DFT results

DFT (r2SCAN) predicts that rhombohedral HgCd3S2Se2 (R3m, no. 160) has a formation energy from the elements of -0.65 eV/atom. WC predicts that tetragonal Ni4PtAl5 (P4/mmm, no. 123) (remark: doubtful: it includes the strain energy of another functional's geometry) has a formation energy from the elements of -0.72 eV/atom. DFT (r2SCAN) predicts that tetragonal Ca2AgCd (P4/mmm, no. 123) has a formation energy from the elements of -0.30 eV/atom. MACE-MPA-0 (machine-learned potential) predicts that monoclinic MoW5Pt2 (C2/m, no. 12) has a formation energy from the elements of 0.05 eV/atom.